DFT results

| Formula | System | Functional | Remark | Result |
|---|---|---|---|---|
| non-crystalline In-Ga oxide of metal composition In:Ga = 3:1 | O atom (bonded to 3 In; 3.92 Å from the defect) at interstitial H (charge -1; as H on metal; nearest metals In at 1.8 Å, In at 1.9 Å, In at 2.9 Å, In at 3.2 Å and In at 3.3 Å) | HSE06 on r2SCAN geometries | such values missed their lab check; a learned potential made the glass; usually not the lowest form at this charge | quadrupole coupling C_Q of ¹⁷O 5.08 MHz |
| non-crystalline In-Zn oxide of metal composition In:Zn = 1:2 | O atom (bonded to 2 In and 3 Zn; 2.96 Å from the defect) at interstitial H (charge -1; as H on metal; nearest metals Zn at 1.6 Å, Zn at 1.7 Å, In at 2.8 Å, Zn at 2.8 Å and Zn at 3.3 Å) | LAK on r2SCAN geometries | such values missed their lab check; a learned potential made the glass; usually not the lowest form at this charge | quadrupole coupling C_Q of ¹⁷O -3.10 MHz |
| non-crystalline Ga-Zn oxide of metal composition Ga:Zn = 2:1 | O atom (bonded to 2 Ga and 2 Zn at 1.99 to 2.13 Å), defect-free, quenched sample 4 | LAK on r2SCAN geometries | such values missed their lab check; a learned potential made the glass | quadrupole coupling C_Q of ¹⁷O 2.14 MHz |
| amorphous multicomponent oxide with In, Ga and Zn cations in a mole ratio of 1:2:1 | O atom (bonded to 1 In, 1 Ga and 1 Zn; 2.97 Å from the defect) at interstitial H (charge +1; as a hydroxyl; nearest metals Zn at 2.3 Å, In at 2.4 Å, Ga at 2.6 Å, In at 2.6 Å and Ga at 2.8 Å) | r2SCAN | such values missed their lab check; a learned potential made the glass | quadrupole coupling C_Q of ¹⁷O 4.61 MHz; field-gradient asymmetry η 0.41 |
| non-crystalline Ga-Zn oxide of metal composition Ga:Zn = 1:2 | O atom (bonded to 4 Zn; 2.98 Å from the defect) at an O vacancy holding one H (charge -1; as H on metal; the missing O was bonded to 1 Ga and 2 Zn; nearest metals Zn at 1.4 Å, Ga at 1.6 Å, Zn at 2.3 Å, Zn at 3.2 Å and Zn at 3.3 Å) | HSE06 on r2SCAN geometries | such values missed their lab check; a learned potential made the glass; metals trap two of the electrons, and in HSE06 such forms are almost never as stable as charge +1 | quadrupole coupling C_Q of ¹⁷O 1.67 MHz |
| non-crystalline In-Ga oxide of metal composition In:Ga = 1:1 | O atom (bonded to 3 In; 3.11 Å from the defect) at an O vacancy holding one H (charge +1; as H on metal; the missing O was bonded to 2 In and 2 Ga; nearest metals Ga at 2.1 Å, In at 2.2 Å, Ga at 2.4 Å, In at 2.9 Å and In at 3.4 Å) | HSE06 on r2SCAN geometries | such values missed their lab check; a learned potential made the glass; the structure isn't a minimum in HSE06 | quadrupole coupling C_Q of ¹⁷O 4.59 MHz |
| amorphous multicomponent oxide with In, Ga and Zn cations in a mole ratio of 2:1:2 | O atom (bonded to 1 In, 1 Ga and 2 Zn at 1.90 to 2.42 Å), defect-free, quenched sample 7 | LAK on r2SCAN geometries | such values missed their lab check; a learned potential made the glass | quadrupole coupling C_Q of ¹⁷O -1.61 MHz |
| amorphous multicomponent oxide with In, Ga and Zn cations in a mole ratio of 2:3:1 | O atom (bonded to 2 In and 1 Ga; 2.64 Å from the defect) at interstitial H (charge -1; as H on metal; nearest metals In at 2.0 Å, In at 2.0 Å, Ga at 2.6 Å, Zn at 3.2 Å and In at 3.3 Å) | HSE06 on r2SCAN geometries | such values missed their lab check; a learned potential made the glass; usually not the lowest form at this charge | quadrupole coupling C_Q of ¹⁷O 4.91 MHz |
| non-crystalline Ga-Zn oxide of metal composition Ga:Zn = 1:1 | O atom (bonded to 2 Ga and 2 Zn at 1.84 to 2.28 Å), defect-free, quenched sample 3 | LAK on r2SCAN geometries | such values missed their lab check; a learned potential made the glass | quadrupole coupling C_Q of ¹⁷O -2.42 MHz |
| amorphous multicomponent oxide with In, Ga and Zn cations in a mole ratio of 1:3:6 | O atom (bonded to 1 In, 1 Ga and 1 Zn; 2.95 Å from the defect) at an O vacancy with one H 3.6 Å away (charge -1; as H on metal; the missing O was bonded to 4 Zn; the metals nearest to the vacant site are Zn at 1.6 Å, In at 1.6 Å, Zn at 1.9 Å, Zn at 3.3 Å and Zn at 3.5 Å) | HSE06 on r2SCAN geometries | such values missed their lab check; a learned potential made the glass; metals trap two of the electrons, and in HSE06 such forms are almost never as stable as charge +1 | quadrupole coupling C_Q of ¹⁷O 5.63 MHz |
| a-Ga2O3 | O atom (bonded to 3 Ga at 1.86 to 1.92 Å) (the higher in coupling of 2 such), defect-free, quenched sample 6 | r2SCAN with semicore states | such values missed their lab check; a learned potential made the glass | quadrupole coupling C_Q of ¹⁷O 6.00 MHz |
| amorphous In-Zn oxide (In:Zn = 5:1) | O atom (bonded to 3 In and 1 Zn; 3.34 Å from the defect) at an O vacancy (charge +2; the missing O was bonded to 2 In and 2 Zn; nearest metals Zn at 2.3 Å, In at 2.4 Å, In at 2.4 Å, Zn at 2.7 Å and In at 3.8 Å) | r2SCAN | such values missed their lab check; a learned potential made the glass | quadrupole coupling C_Q of ¹⁷O -1.82 MHz; field-gradient asymmetry η 0.36 |
| amorphous In-Ga oxide (In:Ga = 1:5) | O atom (bonded to 1 In and 2 Ga; 3.31 Å from the defect) at an O vacancy with one H 2.8 Å away (charge -1; as H on metal; the missing O was bonded to 3 Ga; the metals nearest to the vacant site are Ga at 1.5 Å, Ga at 1.7 Å, Ga at 2.2 Å, Ga at 3.2 Å and Ga at 3.3 Å) | LAK on r2SCAN geometries | such values missed their lab check; a learned potential made the glass; metals trap two of the electrons, and in HSE06 such forms are almost never as stable as charge +1 | quadrupole coupling C_Q of ¹⁷O 6.24 MHz |
| non-crystalline Ga-Zn oxide of metal composition Ga:Zn = 5:1 | O atom (bonded to 3 Ga; 3.45 Å from the defect) at an O vacancy holding one H (charge +1; as H on metal; the missing O was bonded to 3 Ga; nearest metals Ga at 1.9 Å, Ga at 2.0 Å, Ga at 2.3 Å, Ga at 3.4 Å and Ga at 3.4 Å) | HSE06 on r2SCAN geometries | such values missed their lab check; a learned potential made the glass | quadrupole coupling C_Q of ¹⁷O 5.41 MHz |
| a-InGaZnO4 cooled at a rate of 3 × 10¹² K/s | O atom (neighbours Ga at 1.85 Å (which has 4 O), Ga at 1.90 Å (3 O), In at 2.16 Å (5 O); 2.93 Å from the defect) at an O vacancy (charge 0; the missing O was bonded to 1 In, 1 Ga and 1 Zn; nearest metals Ga at 1.6 Å, Zn at 1.6 Å, In at 1.9 Å, Ga at 3.5 Å and Ga at 3.6 Å) | HSE06 on r2SCAN geometries | such values missed their lab check; a learned potential made the glass | quadrupole coupling C_Q of ¹⁷O 5.84 MHz; field-gradient asymmetry η 0.53 |
| amorphous multicomponent oxide with In, Ga and Zn cations in a mole ratio of 5:1:6 | O atom (bonded to 2 In, 1 Ga and 1 Zn; 3.25 Å from the defect) at an O vacancy (charge 0; the missing O was bonded to 1 In and 3 Zn; nearest metals In at 1.8 Å, Zn at 1.9 Å, Zn at 2.1 Å, Zn at 2.7 Å and Zn at 3.7 Å) | r2SCAN | such values missed their lab check; a learned potential made the glass | quadrupole coupling C_Q of ¹⁷O 2.67 MHz; field-gradient asymmetry η 0.76 |
| amorphous In-Ga-Zn oxide (In:Ga:Zn = 1:3:2) | O atom (neighbours Zn at 1.89 Å (which has 3 O), Zn at 1.96 Å (4 O), Zn at 2.00 Å (4 O), Zn at 2.10 Å (4 O); 2.46 Å from the defect) at an O vacancy (charge +2; the missing O was bonded to 1 In, 1 Ga and 2 Zn; nearest metals Ga at 1.9 Å, Zn at 2.3 Å, Zn at 2.3 Å, In at 2.8 Å and Zn at 3.4 Å) | r2SCAN | such values missed their lab check; a learned potential made the glass | quadrupole coupling C_Q of ¹⁷O 3.55 MHz; field-gradient asymmetry η 0.38 |
| amorphous multicomponent oxide with In, Ga and Zn cations in a mole ratio of 1:4:1 | O atom (bonded to 1 In, 1 Ga and 1 Zn; 2.78 Å from the defect) at an O vacancy holding one H (charge -1; as H on metal; the missing O was bonded to 1 In and 2 Ga; nearest metals In at 1.8 Å, Ga at 1.8 Å, Ga at 2.4 Å, Ga at 3.2 Å and Ga at 3.3 Å) | LAK on r2SCAN geometries | such values missed their lab check; a learned potential made the glass; metals trap two of the electrons, and in HSE06 such forms are almost never as stable as charge +1 | quadrupole coupling C_Q of ¹⁷O 5.49 MHz |
| amorphous multicomponent oxide with In, Ga and Zn cations in a mole ratio of 5:1:3 | O atom (bonded to 4 In; 3.77 Å from the defect) at an O vacancy with one H 2.4 Å away (charge -1; as H on metal; the missing O was bonded to 2 In, 1 Ga and 1 Zn; the metals nearest to the vacant site are In at 1.5 Å, In at 1.8 Å, Zn at 2.6 Å, Ga at 2.9 Å and Zn at 3.7 Å) | r2SCAN | such values missed their lab check; a learned potential made the glass; it may ionize in a larger cell; metals trap two of the electrons, and in HSE06 such forms are almost never as stable as charge +1; the sign means little, as η is near 1 | quadrupole coupling C_Q of ¹⁷O -2.31 MHz; field-gradient asymmetry η 0.92 |
| amorphous multicomponent oxide with In, Ga and Zn cations in a mole ratio of 4:1:1 | O atom (bonded to 2 In, 1 Ga and 1 Zn; 3.08 Å from the defect) at an O vacancy with one H 3.7 Å away (charge -1; as H on metal; the missing O was bonded to 4 In; the metals nearest to the vacant site are Ga at 1.7 Å, In at 1.7 Å, In at 1.8 Å, In at 3.2 Å and Zn at 3.6 Å) | HSE06 on r2SCAN geometries | such values missed their lab check; a learned potential made the glass; it may ionize in a larger cell; metals trap two of the electrons, and in HSE06 such forms are almost never as stable as charge +1; the sign means little, as η is near 1 | quadrupole coupling C_Q of ¹⁷O 1.31 MHz |
| non-crystalline In-Zn oxide of metal composition In:Zn = 1:1 | O atom (bonded to 2 In and 2 Zn; 3.51 Å from the defect) at an O vacancy (charge 0; the missing O was bonded to 4 In; nearest metals In at 1.4 Å, In at 2.0 Å, In at 2.4 Å, In at 2.5 Å and Zn at 3.3 Å) | HSE06 on r2SCAN geometries | such values missed their lab check; a learned potential made the glass | quadrupole coupling C_Q of ¹⁷O 2.15 MHz |
| non-crystalline In-Ga oxide of metal composition In:Ga = 1:2 | O atom (bonded to 1 In and 2 Ga; 3.89 Å from the defect) at an O vacancy holding one H (charge -1; as H on metal; the missing O was bonded to 3 Ga; nearest metals Ga at 1.9 Å, Ga at 2.1 Å, Ga at 2.4 Å, Ga at 2.7 Å and Ga at 3.4 Å) | r2SCAN | such values missed their lab check; a learned potential made the glass; it may ionize in a larger cell; metals trap two of the electrons, and in HSE06 such forms are almost never as stable as charge +1 | quadrupole coupling C_Q of ¹⁷O 5.15 MHz; field-gradient asymmetry η 0.11 |
| non-crystalline Ga-Zn oxide of metal composition Ga:Zn = 1:5 | O atom (bonded to 4 Zn; 3.78 Å from the defect) at an O vacancy holding one H (charge -1; as H on metal; the missing O was bonded to 1 Ga and 2 Zn; nearest metals Ga at 1.5 Å, Zn at 1.5 Å, Zn at 1.9 Å, Zn at 3.1 Å and Zn at 3.2 Å) | HSE06 on r2SCAN geometries | such values missed their lab check; a learned potential made the glass; it may ionize in a larger cell; metals trap two of the electrons, and in HSE06 such forms are almost never as stable as charge +1 | quadrupole coupling C_Q of ¹⁷O 2.24 MHz |
| non-crystalline In-Zn oxide of metal composition In:Zn = 1:3 | O atom (bonded to 2 In and 2 Zn; 2.79 Å from the defect) at interstitial H (charge -1; as a hydroxyl; nearest metals Zn at 2.4 Å, Zn at 2.7 Å, Zn at 2.7 Å, In at 2.8 Å and In at 2.9 Å) | r2SCAN | such values missed their lab check; a learned potential made the glass; it may ionize in a larger cell; metals trap two of the electrons, and in HSE06 such forms are almost never as stable as charge +1; includes a lasting rearrangement of the glass; the sign means little, as η is near 1 | quadrupole coupling C_Q of ¹⁷O 2.19 MHz; field-gradient asymmetry η 0.93 |
| amorphous multicomponent oxide with In, Ga and Zn cations in a mole ratio of 10:1:1 | O atom (bonded to 2 In and 1 Ga; 2.57 Å from the defect) at interstitial H (charge -1; as H on metal; nearest metals In at 1.9 Å, In at 2.0 Å, Zn at 2.5 Å, In at 3.0 Å and In at 3.6 Å) | HSE06 on r2SCAN geometries | such values missed their lab check; a learned potential made the glass; usually not the lowest form at this charge | quadrupole coupling C_Q of ¹⁷O 4.93 MHz |
| non-crystalline In-Zn oxide of metal composition In:Zn = 1:5 | O atom (bonded to 1 In and 2 Zn at 1.95 to 2.06 Å), defect-free, quenched sample 4 | LAK on r2SCAN geometries | such values missed their lab check; a learned potential made the glass | quadrupole coupling C_Q of ¹⁷O -3.06 MHz |
| amorphous In-Ga oxide (In:Ga = 2:1) | O atom (bonded to 3 In; 2.36 Å from the defect) at interstitial H (charge -1; as H on metal; nearest metals In at 1.9 Å, In at 2.0 Å, In at 2.3 Å, Ga at 3.2 Å and In at 3.3 Å) | LAK on r2SCAN geometries | such values missed their lab check; a learned potential made the glass; usually not the lowest form at this charge; the sign means little, as η is near 1 | quadrupole coupling C_Q of ¹⁷O -3.45 MHz |
| amorphous In-Zn oxide (In:Zn = 2:1) | O atom (bonded to 2 In and 2 Zn; 3.26 Å from the defect) at an O vacancy (charge +2; the missing O was bonded to 1 In and 3 Zn; nearest metals Zn at 1.9 Å, Zn at 2.3 Å, Zn at 2.4 Å, In at 2.5 Å and In at 3.3 Å) | HSE06 on r2SCAN geometries | such values missed their lab check; a learned potential made the glass | quadrupole coupling C_Q of ¹⁷O 2.02 MHz |
| amorphous multicomponent oxide with In, Ga and Zn cations in a mole ratio of 3:2:1 | O atom (bonded to 3 In and 1 Ga at 1.86 to 2.54 Å), defect-free, quenched sample 8 | LAK on r2SCAN geometries | such values missed their lab check; a learned potential made the glass | quadrupole coupling C_Q of ¹⁷O -2.88 MHz |
| a-In2O3 | O atom (bonded to 4 In at 2.09 to 2.21 Å), defect-free, quenched sample 5 | LAK on r2SCAN geometries | such values missed their lab check; a learned potential made the glass | quadrupole coupling C_Q of ¹⁷O 1.54 MHz |
| amorphous In-Ga-Zn oxide (In:Ga:Zn = 2:1:1) | O atom (bonded to 2 In, 1 Ga and 1 Zn; 4.00 Å from the defect) at an O vacancy with one H 2.2 Å away (charge -1; as H on metal; the missing O was bonded to 1 In and 2 Ga; the metals nearest to the vacant site are Ga at 1.0 Å, Ga at 1.8 Å, In at 2.7 Å, In at 3.0 Å and Zn at 3.4 Å) | HSE06 on r2SCAN geometries | such values missed their lab check; a learned potential made the glass; metals trap two of the electrons, and in HSE06 such forms are almost never as stable as charge +1 | quadrupole coupling C_Q of ¹⁷O -1.14 MHz |
| amorphous multicomponent oxide with In, Ga and Zn cations in a mole ratio of 2:1:3 | O atom (bonded to 3 In and 1 Zn; to 3 In without the defect; 3.67 Å from the defect) at interstitial H (charge +1; as a hydroxyl; nearest metals Zn at 2.5 Å, Zn at 2.5 Å, Zn at 2.6 Å, In at 2.7 Å and In at 3.2 Å) | LAK on r2SCAN geometries | such values missed their lab check; a learned potential made the glass; includes a lasting rearrangement of the glass | quadrupole coupling C_Q of ¹⁷O 1.08 MHz |